First-principles data

r2SCAN+SOC gives holes in rhombohedral CdPtF6 (space group R-3) (remark: The holes are so heavy that they may hop rather than move in bands, which the calculation assumes) a S at carrier concentration 1e+18 cm⁻³ and T = 300 K of 827 μV K⁻¹, a S at carrier concentration 1e+19 cm⁻³ and T = 300 K of 628 μV K⁻¹, a S at carrier concentration 1e+20 cm⁻³ and T = 300 K of 430 μV K⁻¹ and a S at carrier concentration 1e+21 cm⁻³ and T = 300 K of 232 μV K⁻¹.

r2SCAN+SOC gives electrons in Cs4CaMg3F12 (space group R-3m) a S at carrier concentration 1e+18 cm⁻³ and T = 300 K of -393 μV K⁻¹, a S at carrier concentration 1e+19 cm⁻³ and T = 300 K of -203 μV K⁻¹ and a S at carrier concentration 1e+20 cm⁻³ and T = 300 K of -63 μV K⁻¹.

r2SCAN+SOC predicts that holes in hexagonal BaAuAs (space group P63/mmc) (remark: The undoped crystal's own electrons and holes change the coefficient by 10 μV/K or more up to 10²⁰ per cm³ at 300 K, up to 10²⁰ at 600 K and up to 10²⁰ at 900 K, and the second set's often at heavier doping and lower temperature too. Those values, of which some even have their sign reversed, hang on the overlap, and on giving electrons and holes the same relaxation time. r2SCAN can close a real gap) has a S at carrier concentration 1e+18 cm⁻³ and T = 300 K of 15 μV K⁻¹, a S at carrier concentration 1e+19 cm⁻³ and T = 300 K of 17 μV K⁻¹, a S at carrier concentration 1e+20 cm⁻³ and T = 300 K of 14 μV K⁻¹ and a S at carrier concentration 1e+21 cm⁻³ and T = 300 K of 23 μV K⁻¹.

r2SCAN+SOC predicts that holes in monoclinic Ag2HgGeTe2Se2 (space group C2) (remark: The undoped crystal's own electrons and holes change the coefficient by 10 μV/K or more up to 10¹⁸ per cm³ at 300 K, up to 10¹⁹ at 600 K and up to 10²⁰ at 900 K, and the second set's often at heavier doping and lower temperature too. Those values, of which some even have their sign reversed, hang on the gap, and on giving electrons and holes the same relaxation time. r2SCAN usually makes a gap too narrow. HSE06 gives these bands a gap of 0.46 eV) has a S at carrier concentration 1e+18 cm⁻³ and T = 300 K of 312 μV K⁻¹, a S at carrier concentration 1e+19 cm⁻³ and T = 300 K of 222 μV K⁻¹, a S at carrier concentration 1e+20 cm⁻³ and T = 300 K of 117 μV K⁻¹ and a S at carrier concentration 1e+21 cm⁻³ and T = 300 K of 61 μV K⁻¹.

r2SCAN+SOC gives holes in rhombohedral strontium fluorosilicate (space group R-3m) a S at carrier concentration 1e+18 cm⁻³ and T = 300 K of 647 μV K⁻¹, a S at carrier concentration 1e+19 cm⁻³ and T = 300 K of 449 μV K⁻¹, a S at carrier concentration 1e+20 cm⁻³ and T = 300 K of 256 μV K⁻¹ and a S at carrier concentration 1e+21 cm⁻³ and T = 300 K of 93 μV K⁻¹.

r2SCAN+SOC gives holes in AgZn3GaS5 (space group P1) a S at carrier concentration 1e+18 cm⁻³ and T = 300 K of 587 μV K⁻¹, a S at carrier concentration 1e+19 cm⁻³ and T = 300 K of 390 μV K⁻¹, a S at carrier concentration 1e+20 cm⁻³ and T = 300 K of 207 μV K⁻¹ and a S at carrier concentration 1e+21 cm⁻³ and T = 300 K of 73 μV K⁻¹.

HSE06+SOC gives holes in orthorhombic Ba3SeS2 (space group Immm) a S at carrier concentration 1e+18 cm⁻³ and T = 300 K of 571 μV K⁻¹, a S at carrier concentration 1e+19 cm⁻³ and T = 300 K of 377 μV K⁻¹, a S at carrier concentration 1e+20 cm⁻³ and T = 300 K of 209 μV K⁻¹ and a S at carrier concentration 1e+21 cm⁻³ and T = 300 K of 91 μV K⁻¹.

HSE06+SOC gives mobile electrons in orthorhombic lead cyanamide (space group Pnma) a S at carrier concentration 1e+18 cm⁻³ and T = 300 K of -490 μV K⁻¹, a S at carrier concentration 1e+19 cm⁻³ and T = 300 K of -294 μV K⁻¹, a S at carrier concentration 1e+20 cm⁻³ and T = 300 K of -120 μV K⁻¹ and a S at carrier concentration 1e+21 cm⁻³ and T = 300 K of -26 μV K⁻¹.

HSE06+SOC predicts that holes in vlodavetsite (Ca2Al(SO4)2ClF2·4H2O) (remark: The holes are so heavy that they may hop rather than move in bands, which the calculation assumes) has a S at carrier concentration 1e+18 cm⁻³ and T = 300 K of 754 μV K⁻¹, a S at carrier concentration 1e+19 cm⁻³ and T = 300 K of 556 μV K⁻¹, a S at carrier concentration 1e+20 cm⁻³ and T = 300 K of 357 μV K⁻¹ and a S at carrier concentration 1e+21 cm⁻³ and T = 300 K of 160 μV K⁻¹.

r2SCAN+SOC gives holes in CsBr3 (space group Pnma) a S at carrier concentration 1e+18 cm⁻³ and T = 300 K of 710 μV K⁻¹, a S at carrier concentration 1e+19 cm⁻³ and T = 300 K of 511 μV K⁻¹, a S at carrier concentration 1e+20 cm⁻³ and T = 300 K of 314 μV K⁻¹ and a S at carrier concentration 1e+21 cm⁻³ and T = 300 K of 123 μV K⁻¹.

r2SCAN+SOC predicts that holes in hexagonal SrCuAs (space group P63/mmc) (remark: The undoped crystal's own electrons and holes change the coefficient by 10 μV/K or more up to 10¹⁹ per cm³ at 300 K, up to 10¹⁹ at 600 K and up to 10²⁰ at 900 K, and the second set's often at heavier doping and lower temperature too. Those values hang on the gap, and on giving electrons and holes the same relaxation time. r2SCAN usually makes a gap too narrow. HSE06 gives these bands a gap of 0.49 eV) has a S at carrier concentration 1e+18 cm⁻³ and T = 300 K of 84 μV K⁻¹, a S at carrier concentration 1e+19 cm⁻³ and T = 300 K of 152 μV K⁻¹ and a S at carrier concentration 1e+20 cm⁻³ and T = 300 K of 65 μV K⁻¹.

r2SCAN+SOC predicts that holes in orthorhombic Sr5As4 (space group Cmce) (remark: The undoped crystal's own electrons and holes change the coefficient by 10 μV/K or more up to 10¹⁸ per cm³ at 600 K and up to 10¹⁹ at 900 K, and the second set's often at heavier doping and lower temperature too. Those values hang on the gap, and on giving electrons and holes the same relaxation time. r2SCAN usually makes a gap too narrow. HSE06 gives these bands a gap of 1.03 eV) has a S at carrier concentration 1e+18 cm⁻³ and T = 300 K of 542 μV K⁻¹, a S at carrier concentration 1e+19 cm⁻³ and T = 300 K of 344 μV K⁻¹, a S at carrier concentration 1e+20 cm⁻³ and T = 300 K of 149 μV K⁻¹ and a S at carrier concentration 1e+21 cm⁻³ and T = 300 K of 17 μV K⁻¹.

HSE06+SOC gives mobile electrons in tetragonal Mg5SeS4 (space group I4/mmm) a S at carrier concentration 1e+18 cm⁻³ and T = 300 K of -448 μV K⁻¹, a S at carrier concentration 1e+19 cm⁻³ and T = 300 K of -254 μV K⁻¹, a S at carrier concentration 1e+20 cm⁻³ and T = 300 K of -87 μV K⁻¹ and a S at carrier concentration 1e+21 cm⁻³ and T = 300 K of -23 μV K⁻¹.

r2SCAN+SOC gives holes in monoclinic dysprosium oxysulfate (space group C2/c) a S at carrier concentration 1e+18 cm⁻³ and T = 300 K of 781 μV K⁻¹, a S at carrier concentration 1e+19 cm⁻³ and T = 300 K of 582 μV K⁻¹, a S at carrier concentration 1e+20 cm⁻³ and T = 300 K of 384 μV K⁻¹ and a S at carrier concentration 1e+21 cm⁻³ and T = 300 K of 188 μV K⁻¹.

HSE06+SOC predicts that holes in monoclinic AgTiO(AsO4) (space group C2/c) (remark: The holes are so heavy that they may hop rather than move in bands, which the calculation assumes) has a S at carrier concentration 1e+18 cm⁻³ and T = 300 K of 748 μV K⁻¹, a S at carrier concentration 1e+19 cm⁻³ and T = 300 K of 550 μV K⁻¹, a S at carrier concentration 1e+20 cm⁻³ and T = 300 K of 352 μV K⁻¹ and a S at carrier concentration 1e+21 cm⁻³ and T = 300 K of 156 μV K⁻¹.

r2SCAN+SOC gives holes in monoclinic BaAlNbO5 (space group C2/c) a S at carrier concentration 1e+18 cm⁻³ and T = 300 K of 707 μV K⁻¹, a S at carrier concentration 1e+19 cm⁻³ and T = 300 K of 510 μV K⁻¹, a S at carrier concentration 1e+20 cm⁻³ and T = 300 K of 315 μV K⁻¹ and a S at carrier concentration 1e+21 cm⁻³ and T = 300 K of 140 μV K⁻¹.

r2SCAN+SOC gives mobile electrons in orthorhombic Li7Ge2 (space group Cmmm) (remark: The undoped crystal's own electrons and holes change the coefficient by 10 μV/K or more up to 10²¹ per cm³ at 300 K, up to 10²¹ at 600 K and up to 10²¹ at 900 K, and the second set's often at heavier doping and lower temperature too. Those values hang on the overlap, and on giving electrons and holes the same relaxation time. r2SCAN can close a real gap. HSE06 gives these bands no gap) a S at carrier concentration 1e+18 cm⁻³ and T = 300 K of -5 μV K⁻¹, a S at carrier concentration 1e+19 cm⁻³ and T = 300 K of -5 μV K⁻¹, a S at carrier concentration 1e+20 cm⁻³ and T = 300 K of -5 μV K⁻¹ and a S at carrier concentration 1e+21 cm⁻³ and T = 300 K of -4 μV K⁻¹.

HSE06+SOC predicts that holes in CdS (space group R3m) has a S at carrier concentration 1e+18 cm⁻³ and T = 300 K of 566 μV K⁻¹, a S at carrier concentration 1e+19 cm⁻³ and T = 300 K of 370 μV K⁻¹, a S at carrier concentration 1e+20 cm⁻³ and T = 300 K of 191 μV K⁻¹ and a S at carrier concentration 1e+21 cm⁻³ and T = 300 K of 62 μV K⁻¹.

HSE06+SOC gives holes in monoclinic KSe3 (space group C2) a S at carrier concentration 1e+18 cm⁻³ and T = 300 K of 480 μV K⁻¹, a S at carrier concentration 1e+19 cm⁻³ and T = 300 K of 285 μV K⁻¹, a S at carrier concentration 1e+20 cm⁻³ and T = 300 K of 118 μV K⁻¹ and a S at carrier concentration 1e+21 cm⁻³ and T = 300 K of 42 μV K⁻¹.

HSE06+SOC predicts that holes in orthorhombic NbO2I (space group Pnma) has a S at carrier concentration 1e+18 cm⁻³ and T = 300 K of 590 μV K⁻¹, a S at carrier concentration 1e+19 cm⁻³ and T = 300 K of 393 μV K⁻¹, a S at carrier concentration 1e+20 cm⁻³ and T = 300 K of 206 μV K⁻¹ and a S at carrier concentration 1e+21 cm⁻³ and T = 300 K of 63 μV K⁻¹.

HSE06+SOC predicts that mobile electrons in ε-vanadium oxyphosphate (space group Cc) has a S at carrier concentration 1e+18 cm⁻³ and T = 300 K of -638 μV K⁻¹, a S at carrier concentration 1e+19 cm⁻³ and T = 300 K of -441 μV K⁻¹, a S at carrier concentration 1e+20 cm⁻³ and T = 300 K of -255 μV K⁻¹ and a S at carrier concentration 1e+21 cm⁻³ and T = 300 K of -131 μV K⁻¹.

HSE06+SOC predicts that holes in orthorhombic HgCdS2 (space group Pmn21) has a S at carrier concentration 1e+18 cm⁻³ and T = 300 K of 509 μV K⁻¹, a S at carrier concentration 1e+19 cm⁻³ and T = 300 K of 317 μV K⁻¹, a S at carrier concentration 1e+20 cm⁻³ and T = 300 K of 160 μV K⁻¹ and a S at carrier concentration 1e+21 cm⁻³ and T = 300 K of 58 μV K⁻¹.

DFT-HSE06 gives holes in cubic Ba2DyBiO6 (space group Fm-3m) a S at carrier concentration 1e+18 cm⁻³ and T = 300 K of 772 μV K⁻¹, a S at carrier concentration 1e+19 cm⁻³ and T = 300 K of 574 μV K⁻¹, a S at carrier concentration 1e+20 cm⁻³ and T = 300 K of 378 μV K⁻¹ and a S at carrier concentration 1e+21 cm⁻³ and T = 300 K of 195 μV K⁻¹.

r2SCAN+SOC predicts that mobile electrons in tetragonal AuInTe2 (space group I-42m) has a S at carrier concentration 1e+18 cm⁻³ and T = 300 K of -343 μV K⁻¹, a S at carrier concentration 1e+19 cm⁻³ and T = 300 K of -161 μV K⁻¹, a S at carrier concentration 1e+20 cm⁻³ and T = 300 K of -79 μV K⁻¹ and a S at carrier concentration 1e+21 cm⁻³ and T = 300 K of -28 μV K⁻¹.

r2SCAN+SOC predicts that holes in trigonal GeSiO4 (space group P3121) (remark: The holes are so heavy that they may hop rather than move in bands, which the calculation assumes) has a S at carrier concentration 1e+18 cm⁻³ and T = 300 K of 790 μV K⁻¹, a S at carrier concentration 1e+19 cm⁻³ and T = 300 K of 591 μV K⁻¹, a S at carrier concentration 1e+20 cm⁻³ and T = 300 K of 393 μV K⁻¹ and a S at carrier concentration 1e+21 cm⁻³ and T = 300 K of 195 μV K⁻¹.

HSE06+SOC gives holes in cubic MgZn3Se4 (space group P-43m) a S at carrier concentration 1e+18 cm⁻³ and T = 300 K of 518 μV K⁻¹, a S at carrier concentration 1e+19 cm⁻³ and T = 300 K of 322 μV K⁻¹, a S at carrier concentration 1e+20 cm⁻³ and T = 300 K of 146 μV K⁻¹ and a S at carrier concentration 1e+21 cm⁻³ and T = 300 K of 48 μV K⁻¹.

r2SCAN+SOC predicts that mobile electrons in monoclinic Zn2InO2(PO4) (space group C2/c) has a S at carrier concentration 1e+18 cm⁻³ and T = 300 K of -357 μV K⁻¹, a S at carrier concentration 1e+19 cm⁻³ and T = 300 K of -171 μV K⁻¹ and a S at carrier concentration 1e+20 cm⁻³ and T = 300 K of -49 μV K⁻¹.

HSE06+SOC predicts that mobile electrons in monoclinic Mg2HgSe3 (space group Cc) has a S at carrier concentration 1e+18 cm⁻³ and T = 300 K of -276 μV K⁻¹, a S at carrier concentration 1e+19 cm⁻³ and T = 300 K of -109 μV K⁻¹ and a S at carrier concentration 1e+20 cm⁻³ and T = 300 K of -29 μV K⁻¹.

HSE06+SOC predicts that holes in tetragonal GaAlSb2 (space group P-4m2) has a S at carrier concentration 1e+18 cm⁻³ and T = 300 K of 410 μV K⁻¹, a S at carrier concentration 1e+19 cm⁻³ and T = 300 K of 219 μV K⁻¹, a S at carrier concentration 1e+20 cm⁻³ and T = 300 K of 76 μV K⁻¹ and a S at carrier concentration 1e+21 cm⁻³ and T = 300 K of 27 μV K⁻¹.

r2SCAN+SOC predicts that holes in cubic Cu4Al (space group P213) (remark: The undoped crystal's own electrons and holes change the coefficient by 10 μV/K or more up to 10²¹ per cm³ at 300 K, up to 10²¹ at 600 K and up to 10²¹ at 900 K, and the second set's often at heavier doping and lower temperature too. Those values hang on the overlap, and on giving electrons and holes the same relaxation time. r2SCAN can close a real gap. HSE06 gives these bands no gap) has a S at carrier concentration 1e+18 cm⁻³ and T = 300 K of 4 μV K⁻¹, a S at carrier concentration 1e+19 cm⁻³ and T = 300 K of 4 μV K⁻¹, a S at carrier concentration 1e+20 cm⁻³ and T = 300 K of 4 μV K⁻¹ and a S at carrier concentration 1e+21 cm⁻³ and T = 300 K of 5 μV K⁻¹.

r2SCAN+SOC predicts that electrons in PtCr2O8 (space group C2/m) (remark: The undoped crystal's own electrons and holes change the coefficient by 10 μV/K or more up to 10¹⁹ per cm³ at 900 K, and the second set's often at heavier doping and lower temperature too. Those values hang on the gap, and on giving electrons and holes the same relaxation time. r2SCAN usually makes a gap too narrow. HSE06 gives these bands a gap of 2.12 eV) has a S at carrier concentration 1e+18 cm⁻³ and T = 300 K of -602 μV K⁻¹, a S at carrier concentration 1e+19 cm⁻³ and T = 300 K of -405 μV K⁻¹, a S at carrier concentration 1e+20 cm⁻³ and T = 300 K of -216 μV K⁻¹ and a S at carrier concentration 1e+21 cm⁻³ and T = 300 K of -78 μV K⁻¹.

r2SCAN+SOC gives holes in tetragonal SBN50 (space group P4/mmm) a S at carrier concentration 1e+18 cm⁻³ and T = 300 K of 763 μV K⁻¹, a S at carrier concentration 1e+19 cm⁻³ and T = 300 K of 565 μV K⁻¹, a S at carrier concentration 1e+20 cm⁻³ and T = 300 K of 367 μV K⁻¹ and a S at carrier concentration 1e+21 cm⁻³ and T = 300 K of 173 μV K⁻¹.